DFT results

When Sc₂ZrIn₃ (P4/mmm, No. 123) is calculated with DFT-r2SCAN, the nearest-neighbour Sc–In distance is 3.13 Å and the nearest-neighbour Zr–In distance is 3.15 Å. We ran DFT-r2SCAN on YMg₂GeN (P4/mmm, No. 123) and found that its interband part of Im ε(ω) at a photon energy of 3 eV is 15 and its interband part of Im ε(ω) at a photon energy of 5 eV is 7.3. We ran r²SCAN+rVV10 on PS₂ (P2₁, No. 4) and found that its average net Bader charge per P atom is 0.88 e and its average net Bader charge per S atom is -0.44 e. When Ba₂Rh₂In (C2/c, No. 15) is calculated with DFT-r2SCAN, the cell volume per atom is 26.9 A^3/atom. We ran r²SCAN+rVV10 on C₁₂H₂₂Er₂O₂₃ (P1, No. 1) and found that its elastic stiffness C45 is 0.3 GPa, its elastic stiffness C46 is 2.7 GPa and its elastic stiffness C56 is 0.3 GPa. When Ba₃Si₂As₄ (C2/c, No. 15) is calculated with r²SCAN+rVV10, the elastic stiffness C46 is -0.4 GPa. When Mg₂Rh₃Ge (P-3m1, No. 164) is calculated with DFT-r2SCAN, the 4d-projected electron count per Rh site in the occupied bands is 8.7, the occupied Rh 4d band center relative to the Fermi level is -2.47 eV, the 4s-projected electron count per Ge site in the occupied bands is 1.4, the occupied Ge 4s band center relative to the Fermi level is -9.68 eV, the 4p-projected electron count per Ge site in the occupied bands is 3.0 and the occupied Ge 4p band center relative to the Fermi level is -4.28 eV. We ran r²SCAN+rVV10 on C₁₂H₁₂AgN₅O₅S (P-1, No. 2) and found that its convex hull distance ΔE_hull is 348 meV atom⁻¹, its cohesive energy Ec is 4.75 eV atom⁻¹ and its density is 2.08 g/cm3.